Calculated properties

Ge migration along the O-Si⁴⁺-O path at the Si(110)/SiO$_{2}$ interface (model D, around site 28, Si-O-Si angles 158° and 135°) by PET-MAD (a learned potential) => form. energy w.r.t. the atom in c-Si 4.66 eV, migration energy barrier 0.112 eV
Si(111)/SiO$_{2}$ interface (model A) with Si hopping via O-Si⁴⁺-O around site 16 (θ(Si-O-Si) = 139°, 152°) by r2SCAN (VASP, on a learned potential's structure) => form. energy w.r.t. the atom in c-Si 4.22 eV, E$_{final}$ − E$_{initial}$ for the jump 0.575 eV, migration energy barrier 2.47 eV